When Ge₂Te₂Se (#43) is calculated with G₀W₀@r²SCAN, the bandgap calculated with G0W0 is 2.28 eV. When Ca₂TiO₄ (#139) is calculated with TASK, the calculated bandgap energy is 2.76 eV.